Computed values

When AuCrO₂ (space group C2/m) is calculated with revTPSS (remark: doubtful: it includes the strain energy of another functional's geometry), the ΔHf is -1.24 eV/atom.
We ran PW91 on Sc3InN4 (space group Cmmm) (remark: doubtful: it includes the strain energy of another functional's geometry) and found that its ΔHf is -1.36 eV/atom.